First-principles data

[transition-state theory on RPBE with r²SCAN+rVV10's prefactor] isolated Ag adatom at the A-type step (square microfacet) of Ir(111) (remark: the same calculation in r2SCAN+rVV10 missed its lab check on barriers): Γ_hop per path on the terrace at 25 °C = 4.2e+10 s⁻¹
[transition-state theory on r²SCAN+rVV10 with PBEsol's prefactor] isolated Bi atom adsorbed at the B-type ledge of Hf(0001) (triangular microfacet geometry) (remark: this method missed its lab check on barriers; the slab's magnetism may be an artefact): Γ_hop per path on the terrace at 25 °C = 1.3e+10 s⁻¹, Γ_hop per path on the terrace at 100 °C = 3.2e+10 s⁻¹
[transition-state theory on r²SCAN+rVV10 with PBEsol's prefactor] Co adatom at a close-packed V(110) step (remark: this method missed its lab check on barriers; the adatom is metastable, as it's lower once it enters or rearranges the surface; the program warned about an electronic state; functionals disagree on its spin): Γ_hop per path on the terrace at 25 °C = 2.4e+08 s⁻¹, Γ_hop per path on the terrace at 100 °C = 1.5e+09 s⁻¹, Γ_hop per path on the terrace at 250 °C = 1.2e+10 s⁻¹, Γ_hop per path on the terrace at 400 °C = 3.9e+10 s⁻¹
[transition-state theory on RPBE with PBEsol's prefactor] isolated Mg atom adsorbed at the B-type ledge of Rh(111) (triangular microfacet geometry) (remark: the same calculation in r2SCAN+rVV10 missed its lab check on barriers): Γ_hop per path on the terrace at 25 °C = 1.3e+11 s⁻¹
[transition-state theory on r²SCAN+rVV10 with PBEsol's prefactor] a single Au adatom at a B step (with a triangular microfacet) of Pt(111) (remark: this method missed its lab check on barriers; the slab's magnetism may be an artefact; only a scale, as the barrier is under 3 kT): Γ_hop per path on the terrace at 400 °C = 8.6e+10 s⁻¹
[transition-state theory on RPBE with r²SCAN+rVV10's prefactor] isolated Fe atom adsorbed at the B-type ledge of Cu(111) (triangular microfacet geometry) (remark: the same calculation in r2SCAN+rVV10 missed its lab check on barriers; only a scale, as the barrier is under 3 kT): Γ_hop per path on the terrace at 25 °C = 4.2e+11 s⁻¹, Γ_hop per path on the terrace at 100 °C = 5.8e+11 s⁻¹, Γ_hop per path on the terrace at 250 °C = 8.4e+11 s⁻¹, Γ_hop per path on the terrace at 400 °C = 1e+12 s⁻¹